First-principles data

At the PET-OMat-S (machine-learned potential) level, Co₂CuHf₃ (P4/mmm, #123) shows a bulk modulus of 139 GPa. At the rSCAN level, AgAlSTe (Cc, #9) (remark: doubtful: it includes the strain energy of another functional's geometry) shows an energy of formation of -0.7 eV per atom. According to r2SCAN+SOC, the (101̄0) face of CN₂Nb₂Zr (P3̄m1, #164) (t_film = 10.9 Å) has a work function of 4.1 eV. According to DFT-PBEsol, double perovskite Ba₂LiO₆Os has a density of states within about 0.4 eV of the Fermi level of 0.529 states/eV per atom. According to r2SCAN+rVV10, the (110) face of Al₂Ir₂NiRu₃ (P4/mmm, #123) (t_film = 9.6 Å) has a surface energy of 3.1 J/m². According to EAM (force field), the (110) face of PtTa₅ (C2/m, #12) (t_film = 12.7 Å) has a surface energy of 2.3 J/m². At the SOGGA level, AsCoCuLuP (C222₁, #20) shows a density of states within about 0.4 eV of the Fermi level of 0.383 states/eV per atom. At the r2SCAN+D4 level, the (001) surface of Ca2LaSbO6 (P21/c) (12.3 Å film) (remark: doubtful: the cells may differ in a second way, such as a distortion that only some of them made, so their differences needn't come from the stated change) shows a surface energy of 1.6 J/m². At the DFT-PBEsol level, AgHg₂InSSe₃ (Cm, #8) shows an energy of mixing from AgHg2InS4 and AgHg2InSe4 in the I-42m structure of 1.627 meV/atom. According to DFT-PBEsol, a neutral vacant Ce site in CeOsSi₃ (I4mm, #107) (supercell size: 25 atoms) has a density of states within about 0.4 eV of the Fermi level of 1.263 states/eV per atom. At the DFT-PBEsol level, a neutral vacant Zr site (site 3 of 3) in TiZn₆Zr₅ (Cmmm, #65) (pure-element reservoirs, 36-atom supercell) shows a defect formation energy of 2.1 eV. At the DFT-HSE06 level, AlLa₂Rh₃ (R3̄m, #166) shows a density of states within about 0.4 eV of the Fermi level of 0.310 states/eV per atom. According to HISS, Ag₆CsRbTe₄ (C2/m, #12) has an elastic Debye temperature of 103.3 K. According to HSE12s, Ir₁₁PdTa₄ (Amm2, #38) (dopants close together) has a density of states within about 0.4 eV of the Fermi level of 0.281 states/eV per atom. At the rev-vdW-DF2 level, Ge₄Se₃Te (P2₁/m, #11) shows a mean electron mass of 0.27 electron masses. According to DFT-r2SCAN, V substituting for W (next to 5 S and 1 Te) in a sheet of W2S3Te (1 in 12) (remark: doubtful) has an electron affinity of 5.7 eV. At the DFT-HSE06 level, AgH₄Tl₃ (Imm2, #44) shows an onset of strong absorption (10 per μm) of 2.116 eV, a reflectance at 589 nm of 39.78 %, a refractive index at 589 nm of 4.374, an extinction coefficient at 589 nm of 0.420, a refractive index at 193 nm of 1.283 and an extinction coefficient at 193 nm of 1.858. At the DFT-HSE06 level, the (112̄0) face of AgAl₇ (R3̄m, #166) (t_film = 4.3 Å) shows a calculated band gap of 0.0 eV. At the DFT-r2SCAN level, the (110) face of AuPdZr₄ (P4/mmm, #123) (t_film = 7.0 Å) shows a calculated band gap of 0.0 eV. At the r2SCAN+D3(BJ) level, neutral S on the Te site in S₃SnTeV (P3m1, #156) (pure-element reservoirs, 24-atom supercell) shows a defect formation energy of -0.7 eV. At the r2SCAN+D3(BJ)+SOC level, the (110) face of AlPtY₂ (P4/mmm, #123) (t_film = 12.5 Å) shows a surface energy of 1.5 J/m². At the DFT-HSE06 level, a Pt-on-vanadium substitution in paramontroseite vanadium dioxide (substituted fraction x = 1/8) shows a density of states within about 0.4 eV of the Fermi level of 0.003 states/eV per atom, a net spin moment of the cell of 7 μB and a largest spin moment on one atom of 0.902 μB. According to r2SCAN+D3(BJ), a 2D sheet of ISY (Pmmn, #59) (2-layer-thick film) has a calculated smallest direct gap of 3.131 eV. At the DFT-PBEsol level, a neutral vacant Sc site in GeMg₂Sc (P4/mmm, #123) (pure-element reservoirs, 32-atom supercell) shows a defect formation energy of 1.5 eV.